Simulation summary

* rhombohedral LaSc7In8F48 in R-3: PBEsol cell volume per atom 16.6 A^3/atom
* tetragonal ordered Sn0.2Ge0.8(130) in I41/a: r²SCAN+rVV10 surface formation energy 1.22 J/m^2
* tetragonal BiScO4 in P4/nbm: HSE06+D3 formation enthalpy -2.00 eV/atom
* orthorhombic NaHf4N5 in Immm: r²SCAN calculated density 11.48 g cm⁻³, E_hull (compound itself excluded from the hull) 30 meV atom⁻¹, cohesive energy (E_coh) 6.83 eV/atom, DOS at the Fermi level 0.17 per eV per atom
* cubic ordered Mg0.75Hg0.25Te(100) in P-43m: r²SCAN+rVV10 surface formation energy 0.55 J/m^2
* ScHfRe3Al in P63mc: r²SCAN calculated density 13.23 g cm⁻³, E_hull (compound itself excluded from the hull) -5 meV atom⁻¹, cohesive energy (E_coh) 6.60 eV/atom, DOS at the Fermi level 0.45 per eV per atom
* CsRbWMo2Tc3Sb3Se3 in P21/m: r²SCAN+rVV10 elongation of the Wulff shape 3.73, equilibrium morphology flatness 1.02, dominant facet family's share of the equilibrium crystal shape (ECS) area 29 %, average surface energy of the equilibrium crystal shape 0.38 J/m^2, energy of formation for a particle 5 nanometres in size -0.374 eV/atom, particle sphericity from the Wulff construction 0.76
* trigonal KBa2BiI2 in P-3m1, species: O2: r²SCAN+rVV10 energy release (−ΔE) on reactive uptake of O2 8.66 eV per molecule, relative mass taken up as O2 in the first step 0.6 %
* cubic ordered Mg0.25Hg0.75Te in P-43m: a search for surface states (r²SCAN+rVV10) (remark: a narrow gap among heavy atoms, without spin-orbit coupling) calculated intrusion of empty surface bands into the bulk gap 0.00 eV, calculated energy by which filled surface states extend into the bandgap 0.00 eV, calculated part of the energy gap Eg taken up by surface states 0.00 eV
* Pb4Ho3LuO14 in R-3m, start: r²SCAN: GW (G0W0 from r²SCAN) (remark: 4f levels left out) calculated E_gap 2.42 eV
* TiSn2O6 in Pbcn, O vacancy: the study of a defect (r²SCAN, against HSE06's band edges) mid-gap defect formation enthalpy ΔHf(V_O) under extreme oxygen-poor growth conditions 0.45 eV
* rhombohedral HfV3MoOs in R3m: r²SCAN calculated density 11.21 g cm⁻³, E_hull (compound itself excluded from the hull) 94 meV atom⁻¹, cohesive energy (E_coh) 5.95 eV/atom, DOS at the Fermi level 0.69 per eV per atom